Calculated properties

Q: What does DFT-r2SCAN give for interstitial B near the a-Al2O3/a-InGaZn4O7 interface (1.2 Å into the amorphous InGaZn4O7 from interface 1, bonded to 3 O at charge +3, bonded to 3 O at charge +1) (remark: one site in one model; one charge is only metastable; the glass itself may hold the carrier; includes a wider rearrangement of the stack; not converged with the cell's size; its depth differs with its charge; the same calculation in HSE06 missed its lab check)?
A: The transition level above valence band of amorphous InGaZn4O7 (+3/+1) is 2.28 eV.

Task: estimate the DFT-HSE06 result for substitutional nitrogen (N_O) near the interface in an amorphous HfO2-on-InGaZn4O7 stack, both layers amorphous (5.5 Å into the amorphous HfO2 from interface 2, at a site bonded to 4 Hf) (remark: one site in one model; includes a wider rearrangement of the stack; not converged with the cell's size; this method missed its lab check).
Answer: transition level above valence band of amorphous InGaZn4O7 (+5/+4) 2.33 eV, transition level below conduction band of amorphous InGaZn4O7 (+5/+4) 0.14 eV, transition level above valence band of amorphous HfO2 (+5/+4) 2.19 eV, transition level below conduction band of amorphous HfO2 (+5/+4) 3.36 eV, transition level above valence band of amorphous InGaZn4O7 (+4/-1) 2.37 eV and transition level below conduction band of amorphous InGaZn4O7 (+4/-1) 0.11 eV